{"compound": "MnRh4In3", "space_group": "P4/mmm", "method": "r2SCAN+rVV10", "net moment [μB per atom]": 0.6}
{"compound": "Zr2ZnN(0001)", "space_group": "P63/mmc", "method": "r2SCAN", "surface energy [J/m²]": 1.6}